First-principles data

According to r2SCAN meta-GGA, Sc<sub>2</sub>Se<sub>2</sub>Te (No. 71) (under biaxial strain of +0.5% in the (100) plane) has a cell volume per atom of 27.3 Å3/atom.

At the rVV10 level, ordered MoS<sub>0.5</sub>Se<sub>1.5</sub> (No. 164) (cell parameters taken from Ti<sub>2</sub>SSe<sub>3</sub>) shows a lowest optical-branch frequency at the BZ center (negative for an imaginary mode) of -238.0 cm⁻¹.

According to PET-OMat-S (machine-learned potential), Ru2CoAl3 (P4/mmm) has a bulk elastic modulus of 185 GPa.

At the SOGGA level, Ga4PAs3 (P-43m) shows a cell volume per atom of 21.8 Å3/atom.

According to HSE06 hybrid DFT, CGeSi<sub>2</sub> (No. 115) has a computed bandgap of 0.40 eV.

At the DFT (PBEsol) level, Cl<sub>3</sub>CsRb<sub>2</sub> (No. 164) (remark: without LO-TO splitting) shows a highest Γ-point phonon frequency of 149 cm⁻¹.

At the r2SCAN meta-GGA level, C<sub>2</sub>Mo<sub>3</sub>Nb (No. 164) shows an electronic density of states near the Fermi level (within about 0.4 eV) of 0.435 states/eV per atom, a highest phonon frequency at q = 0 for the cell used in the calculation of 668.4 cm⁻¹ and a ΔH<sub>mix</sub> relative to CMo<sub>2</sub> (P-3m1) and CNb<sub>2</sub> (P-3m1) of -28.07 meV/atom.

According to DFT (PBEsol), ordered SnS<sub>0.25</sub>Se<sub>0.75</sub> (No. 166) (-1.2% axial strain in the [1-100] direction) has a lowest optical-branch frequency at the BZ center (negative for an imaginary mode) of 35.76 cm⁻¹.

According to PET-OMat-S (machine-learned potential), InN<sub>7</sub>Sc<sub>6</sub> (No. 148) has a C<sub>44</sub> of 126.6 GPa, a Poisson's ratio (Hill) of 0.210, a longitudinal wave speed c<sub>L</sub> in a polycrystal of 8.675 km/s, a shear sound speed (polycrystalline) of 5.256 km/s and a θ<sub>D</sub> from the mean sound velocity of 761.0 K.

At the DFT (PBEsol) level, MoRh<sub>6</sub>Sn (No. 123) shows a bulk elastic modulus of 264 GPa.

According to rVV10, Ti2Sn3S7Se3 (P3m1) (+0.75% uniaxial strain along [11-20]) has a lowest optical-branch frequency at the BZ center (negative for an imaginary mode) of 15.18 cm⁻¹.

At the BLYP level, Mo2CrMn3 (R-3m) (+0.5% biaxial strain in the (0001) plane) shows an electronic density of states near the Fermi level (within about 0.2 eV) of 1.548 states/eV per atom, an E<sub>strained</sub> − E<sub>unstrained</sub> of 0.594 meV/atom and an average in-plane stress (tensile positive) of 1.758 GPa.

According to r2SCAN meta-GGA, wurtzite silicon carbide (+2.25% shear deformation between [11-20] and [1-100]) has an E<sub>strained</sub> − E<sub>unstrained</sub> of 3.484 meV/atom and a shear stress σ<sub>s</sub> of 4.801 GPa.

At the rev-vdW-DF2 level, barium metaniobate (BaNb<sub>2</sub>O<sub>6</sub>) (No. 12) shows a m<sub>e</sub>* of 1.07 m_e.

According to HISS+SOC, BiBrCa<sub>2</sub> (No. 166) (cell parameters taken from Ca<sub>2</sub>BiI) has a computed bandgap of 0.72 eV.

According to r2SCAN meta-GGA, Hg<sub>2</sub>LiS<sub>2</sub>Se<sub>2</sub>Tl (No. 5) has a cell volume per atom of 26.6 Å3/atom.